First-principles data

We ran TASK on an O vacancy with Mg in place of Hf beside it near the interface of amorphous HfO2 on amorphous In2O3 (a-HfO2 side of interface 1, d = 0.0 Å) (remark: one site in one model; a metastable level in HSE06; involves a charge at which the stack's own anions bond to each other; the same calculation in HSE06 missed its lab check) and found that its transition level above valence band of amorphous In2O3 (+2/+1) is 0.55 eV.